Computed values

1. C$_6$H$_8$N$_8$Se$_8$ (C2/m, No. 12), external pressure of 3 GPa: DFT-r2SCAN density of states within about 0.4 eV of the Fermi energy 0.129 states/eV per atom
2. Ti$_3$TaSe$_8$ (P$\bar{3}$m1, No. 164), lattice fixed to that of Hf$_3$TaSe$_8$: rev-vdW-DF2 density of states within about 0.4 eV of the Fermi energy 0.521 states/eV per atom
3. Pt5Se6Te4 (P-3m1): rev-vdW-DF2 density of states within about 0.4 eV of the Fermi energy 0.360 states/eV per atom
4. MnRh$_2$Ge$_4$ (P4/mmm, No. 123): DFT-HSE06 density of states within about 0.4 eV of the Fermi energy 0.249 states/eV per atom
5. AmBi (R$\bar{3}$m, No. 166): PBEsol+SOC density of states within about 0.4 eV of the Fermi energy 2.071 states/eV per atom, maximum spin magnetic moment on a single atom 6.056 μB, maximum on-site orbital magnetic moment (absolute value) 1.005 μB
6. ReMo$_3$SSe$_7$ (Pm, No. 6): rev-vdW-DF2 density of states within about 0.4 eV of the Fermi energy 0.233 states/eV per atom
7. Ca$_2$CoNi$_3$ (C2/m, No. 12), [010] axis strained by +3.6%, remaining dimensions unchanged: DFT-PBEsol density of states within about 0.4 eV of the Fermi energy 1.069 states/eV per atom, maximum spin magnetic moment on a single atom 1.150 μB, E$_{strain}$ 8.848 meV per atom, longitudinal stress in uniaxial tension (+) or compression (−) 5.165 GPa
8. Ti$_2$TaMoC$_3$ (P$\bar{1}$, No. 2), (010) plane strained biaxially by +1%, remaining dimensions unchanged: DFT-r2SCAN density of states within about 0.4 eV of the Fermi energy 0.424 states/eV per atom, E$_{strain}$ 3.968 meV per atom, average in-plane stress (tensile positive) 5.244 GPa
9. MnFe$_2$Pd$_2$Ni$_7$ (Pmm2, No. 25), (001) plane strained biaxially by +3%, remaining dimensions unchanged: rMS-RPBEl density of states within about 0.4 eV of the Fermi energy 0.645 states/eV per atom, spin polarization P close to the Fermi level -49.62 %, maximum spin magnetic moment on a single atom 3.742 μB
10. C12H16Cl2AuN4O8 (No. 2): SCAN+rVV10 density of states within about 0.4 eV of the Fermi energy 0.066 states/eV per atom
11. Y$_7$Ni$_2$TeSe (Imm2, No. 44), uniaxially strained by -1% along [001]: DFT-r2SCAN (remark: doubtful: the average over energy may be far from the value at the Fermi level itself, and can even change the other way) density of states within about 0.4 eV of the Fermi energy 0.837 states/eV per atom
12. MnRu$_4$Pb$_3$ (I4/mmm, No. 139), biaxial ε$_∥$ = +1.6%, (001) plane: DFT-PBEsol density of states within about 0.4 eV of the Fermi energy 0.670 states/eV per atom, maximum spin magnetic moment on a single atom 3.504 μB, E$_{strain}$ 6.949 meV per atom, average in-plane stress (tensile positive) 4.199 GPa
13. NbW$_3$Co$_8$ (P$\bar{4}$m2, No. 115): optB86b-vdW density of states within about 0.4 eV of the Fermi energy 1.673 states/eV per atom, spin polarization P close to the Fermi level -8.32 %, maximum spin magnetic moment on a single atom 0.311 μB
14. ScVTa$_2$O$_8$ (P2, No. 3), biaxial ε$_∥$ = +3%, (001) plane: DFT-PBEsol density of states within about 0.4 eV of the Fermi energy 0.304 states/eV per atom, spin polarization P close to the Fermi level 99.98 %, maximum spin magnetic moment on a single atom 1.768 μB, E$_{strain}$ 19.18 meV per atom, average in-plane stress (tensile positive) 9.068 GPa
15. MgZrIrCo (P4$_2$/mmc, No. 131): DFT-PBEsol density of states within about 0.4 eV of the Fermi energy 0.386 states/eV per atom
16. RhCoAl$_2$ (Fm$\bar{3}$m, No. 225): TASK density of states within about 0.4 eV of the Fermi energy 0.346 states/eV per atom